Computed values

I$_{6}$K$_{2}$O$_{18}$Zr (R-3, rhombohedral) was studied in HSE06, where its theoretical minimum vertical gap between the valence and conduction bands equals 4.97 eV, its theoretical E$_{gap}$ with SO coupling equals 4.69 eV and its theoretical direct band gap with SOC equals 4.89 eV. Cs$_{2}$CuRb$_{3}$Sb$_{2}$ (R-3m, rhombohedral) was studied in r2SCAN+rVV10, where its theoretical minimum vertical gap between the valence and conduction bands equals 1.56 eV and its theoretical E$_{gap}$ with SO coupling equals 1.33 eV. Within r2SCAN+rVV10, Br$_{4}$CsIn (Pnma, orthorhombic) is found to have a theoretical minimum vertical gap between the valence and conduction bands of 3.48 eV. Within GW (G₀W₀@HSE06), Ge$_{3}$Se$_{2}$Te (P2$_{1}$/m, monoclinic) is found to have a theoretical minimum vertical gap between the valence and conduction bands of 1.12 eV, a spectral weight of the quasiparticle peak at the VBM of 0.78, a QP weight at the CBM of 0.79, a theoretical E$_{gap}$ with SO coupling of 0.58 eV and a theoretical direct band gap with SOC of 1.09 eV. Within r2SCAN+rVV10, ClF$_{6}$HgP (C2, monoclinic) is found to have a theoretical minimum vertical gap between the valence and conduction bands of 2.78 eV and a theoretical E$_{gap}$ with SO coupling of 2.54 eV. Within HSE06, Ba$_{2}$InPrSe$_{5}$ (Cmc2$_{1}$, orthorhombic) (remark: 4f levels left out) is found to have a theoretical minimum vertical gap between the valence and conduction bands of 1.90 eV. N$_{2}$Nd$_{4}$Te$_{3}$ (Pnma, orthorhombic) was studied in r2SCAN+rVV10 (remark: 4f levels left out), where its theoretical minimum vertical gap between the valence and conduction bands equals 1.20 eV, its theoretical E$_{gap}$ with SO coupling equals 0.95 eV and its theoretical direct band gap with SOC equals 1.16 eV. Ca3YMn3O3(BO3)4 (Pm) was studied in HSE06, where its theoretical minimum vertical gap between the valence and conduction bands equals 3.30 eV. Within HSE06, C13H8N4S4 (C2/c) is found to have a theoretical minimum vertical gap between the valence and conduction bands of 3.23 eV and a theoretical E$_{gap}$ with SO coupling of 3.20 eV. BeHO$_{5}$Pu (C2/c, monoclinic) was studied in HSE06, where its theoretical minimum vertical gap between the valence and conduction bands equals 3.01 eV. Within HSE06, potassium uranate (K$_{2}$UO$_{4}$) (I4/mmm, tetragonal) is found to have a theoretical minimum vertical gap between the valence and conduction bands of 4.09 eV, a theoretical E$_{gap}$ with SO coupling of 3.20 eV and a theoretical direct band gap with SOC of 3.67 eV. Within HSE06, Ba$_{2}$InS$_{6}$Ta (P2$_{1}$/c, monoclinic) is found to have a theoretical minimum vertical gap between the valence and conduction bands of 1.86 eV, a theoretical E$_{gap}$ with SO coupling of 1.61 eV and a theoretical direct band gap with SOC of 1.80 eV. Within HSE06, PmScS3 (Pnma) (remark: 4f levels left out) is found to have a theoretical minimum vertical gap between the valence and conduction bands of 2.91 eV. C$_{3}$H$_{10}$ClNO$_{3}$ (P2$_{1}$2$_{1}$2$_{1}$, orthorhombic) was studied in HSE06, where its theoretical minimum vertical gap between the valence and conduction bands equals 6.86 eV and its theoretical E$_{gap}$ with SO coupling equals 6.82 eV. Sr2CuRuO6 (I4/m) was studied in HSE06, where its theoretical minimum vertical gap between the valence and conduction bands equals 0.93 eV. BrClF$_{2}$Rb$_{4}$ (Imma, orthorhombic) was studied in HSE06, where its theoretical minimum vertical gap between the valence and conduction bands equals 5.76 eV and its theoretical E$_{gap}$ with SO coupling equals 5.69 eV.